Computed values

Formula  Symmetry  System  Theory  Result
Heusler TiCo$_2$Sn  Fm$\bar{3}$m  Mo replacing Ti (MoTi), 25% Mo substitution  r2SCAN  DOS near E$_F$ (about ±0.4 eV) 0.270 states/eV per atom; DOS spin polarization near E$_F$ 96.34 %; total magnetic moment per cell 10 Bohr magnetons; largest on-site spin moment 1.275 Bohr magnetons
Ag$_2$ZnAsS$_4$  I$\bar{4}$  -  r²SCAN+D3(BJ)-ATM  DOS near E$_F$ (about ±0.4 eV) 0.302 states/eV per atom
ordered FePd$_2$Se$_{1.5}$S$_{0.5}$  Cm  -  HSE06  DOS near E$_F$ (about ±0.4 eV) 0.262 states/eV per atom
La8AsP2NS3  C2/m  -  PBEsol  DOS near E$_F$ (about ±0.4 eV) 0.607 states/eV per atom; excess enthalpy over a mechanical mixture of R$\bar{3}$m La$_8$P$_3$NS$_3$ and R$\bar{3}$m La$_8$As$_3$NS$_3$ 1.608 meV atom⁻¹
Nb$_3$As$_2$P  Imm2  neutral missing Nb atom (VNb) (site 2 of 4), 36 atoms/cell  HSE06  DOS near E$_F$ (about ±0.4 eV) 0.325 states/eV per atom
Li$_2$CaZrAs$_4$  P4mm  neutral As on the Li site (AsLi), 32 atoms/cell  optB88-vdW  DOS near E$_F$ (about ±0.4 eV) 0.252 states/eV per atom
Ca$_2$Rh$_3$Al  R$\bar{3}$m  -  AM05  DOS near E$_F$ (about ±0.4 eV) 0.690 states/eV per atom
Y$_2$HfPt$_3$Si$_4$  P$\bar{4}$m2  neutral missing Pt atom (VPt) (8-fold site), 30 atoms/cell  r2SCAN  DOS near E$_F$ (about ±0.4 eV) 0.334 states/eV per atom